Calculated properties

Compound; Space group; Case; Method; Remark; D(E) averaged from about 0.4 eV below to about 0.4 eV above E_F [states/eV per atom]
WNbSe4; P-6m2; Cu_i^{0}, biaxially strained by -2.4% in the (0001) plane, cell of 24 atoms; GFN1-xTB (tight binding); doubtful: it relaxed to a cell whose proportions differ from the given one's by over 8%; 0.413
tetratantalum hafnium pentacarbide; C2/m; -; DFT (PBE); -; 0.282